| Formula | Space group | Case | Functional | Surface energy of the most stable (111) termination in the Sb-rich limit [J/m2] | Φ of the (111) surface (lowest-energy termination, Sb-rich limit) [eV] |
|---|---|---|---|---|---|
| MgPd2Sb | Fm-3m | face: (1 1 1), rich: Sb | r2SCAN+rVV10 | 0.70 | 4.96 |